First-principles data

gallium nitride [P6_3mc], wurtzite structure, in compression along [0001], other stresses relaxed by DFT-r2SCAN -> volume change (at 0.8% compressive strain) -0.5 %, volume change (at 2% compressive strain) -1.2 %, volume change (at 4% compressive strain) -2.3 %, volume change (at 6% compressive strain) -3.4 %, volume change (at 8% compressive strain) -4.3 %, volume change (at 10% compressive strain) -5.2 %
SiO2 [P3121], α-quartz structure, in shear on (01-11) along [-12-1-3], other stresses relaxed by DFT-r2SCAN (remark: the indices depend on the axes' setting, which may be turned 180° about c from the usual one) -> volume change (at 1.4% shear strain) 0.1 %, volume change (at 3.5% shear strain) 0.2 %, volume change (at 7% shear strain) 0.4 %, volume change (at 10.5% shear strain) 0.5 %, volume change (at 14% shear strain) 0.3 %, volume change (at 17.5% shear strain) -0.5 %